Calculated properties

clean Co(0001) surface, surface Co atom (bonded to 9 Co, and to O of the adsorbate; 0.1 Å above the adsorbate-free surface's top heavy atom; one of 6 alike) beside reacted O2 (split into 2 × O (on Co)), surface coverage 1.19 nm⁻² by PBEsol ΔSCF on r²SCAN+rVV10 geometries (remark: other products may be lower; about the mean of a spin-split line) => core-level Co 2p3/2 binding-energy shift (relative to the substrate's own line) 0.02 eV
clean CoSi2(111) with the surface stacking sequence Si/Co/Si, surface Co atom (bonded to H and 7 Si; 0.6 Å below the adsorbate-free surface's top heavy atom) beside reacted AlH3(NMe3) (split into C3H11AlN (on Co and Si) and H (on Co)), surface coverage 0.91 nm⁻² by RPBE ΔSCF on r²SCAN+rVV10 geometries (remark: its lab check passed, but had no case like this; other products may be lower) => core-level Co 2p3/2 binding-energy shift (relative to the substrate's own line) -0.07 eV